DFT results

Crystal; Symmetry; Case; Functional; Lowest optical phonon frequency at Γ (imaginary shown as negative) [cm-1]
MgHgSeTe; R3m; -; DFT-PBE; 27.39
AlGa2LuO6; R3; -; DFT-PBE; 133.1
Sb2SSeTe; R3m; -; MACE-MPA-0+D3(BJ) (machine-learned potential); 58.35
CuAu-ordered GaP0.5As0.5; -; -; DFT-PBE; 86.06
zincite (ZnO); -; +2.4% uniaxial strain along [0001]; DFT-PBEsol; 88.53
CuAgNi2; Fm-3m; -; EAM (force field); 163.1
SnZrCa2O6; P4/mmm; -; rigid-ion Morse (force field); -75.48
TiHfSi4N8; Pm; -; PET-OMAD-S (machine-learned potential); 98.94